Simulation summary

PBEsol predicts that ZrFeNiPd3 (R3m) has an electronic DOS in a window of about ±0.4 eV centered on the Fermi energy of 1.078 states/eV per atom, a near-EF spin polarization of -57.49 % and a maximum site-projected spin moment of 2.995 Bohr magnetons.
HSE06 predicts that the point defect Hf_Zr in ZrCuGa (F-43m) (1 in 8) has an electronic DOS in a window of about ±0.4 eV centered on the Fermi energy of 0.178 states/eV per atom.
r2SCAN+D3(BJ)-ATM predicts that the point defect N_C in Ge5Si2C (Cmm2) (1 in 4) has an electronic DOS in a window of about ±0.4 eV centered on the Fermi energy of 0.117 states/eV per atom.
HSE06 predicts that Ge substituting for Al (site 1 of 3) in RuCu4Al10 (I4/mmm) (1 in 20) has an electronic DOS in a window of about ±0.4 eV centered on the Fermi energy of 0.292 states/eV per atom.
HSE06 predicts that Ba2MgPtO6 (Fm-3m) has an electronic DOS in a window of about ±0.4 eV centered on the Fermi energy of 0.580 states/eV per atom.
HSE06 gives the neutral point defect C_i in Pd5AuCu2 (I4/mmm) (32-atom cell) an electronic DOS in a window of about ±0.4 eV centered on the Fermi energy of 0.486 states/eV per atom.
r2SCAN predicts that Fe substituting for Cu in ZrCuSiP (P4/nmm) (1 in 8) (remark: doubtful) has an electronic DOS in a window of about ±0.4 eV centered on the Fermi energy of 0.198 states/eV per atom.
LDA predicts that Y2Pt3CuGe4 (C222) has an electronic DOS in a window of about ±0.4 eV centered on the Fermi energy of 0.430 states/eV per atom.
OFR2 predicts that InGa2NAs2 (Imm2) has an electronic DOS in a window of about ±0.4 eV centered on the Fermi energy of 0.086 states/eV per atom.
LDA predicts that YRuIrB2 (I-4m2) has an electronic DOS in a window of about ±0.4 eV centered on the Fermi energy of 0.308 states/eV per atom.
LDA gives the point defect Co_Rh (next to 8 Al and 6 Rh) in Rh4CuAl3 (Pmmm) (1 in 16) an electronic DOS in a window of about ±0.4 eV centered on the Fermi energy of 0.427 states/eV per atom.
r2SCAN-L gives the point defect As_Ge in Au3Cu2Ge (P4/mmm) (1 in 4) (remark: doubtful) an electronic DOS in a window of about ±0.4 eV centered on the Fermi energy of 0.334 states/eV per atom.
HSE06 gives the neutral point defect v_S (site 7 of 7) in Nb3MoS7Se (R3m) (36-atom cell) an electronic DOS in a window of about ±0.4 eV centered on the Fermi energy of 0.398 states/eV per atom.
PBEsol predicts that the neutral point defect Sn_Ge (next to 3 Ge and 1 Sn) in Sn2Ge3 (I4_1) (30-atom cell) has an electronic DOS in a window of about ±0.4 eV centered on the Fermi energy of 0.068 states/eV per atom.
r2SCAN predicts that TaCrN (P31m) has an electronic DOS in a window of about ±0.4 eV centered on the Fermi energy of 0.656 states/eV per atom.
vdW-DF3-opt1 gives the point defect Ge_Mo (site 1 of 2) in MoN (P6_3/mmc) (1 in 16) an electronic DOS in a window of about ±0.4 eV centered on the Fermi energy of 0.412 states/eV per atom.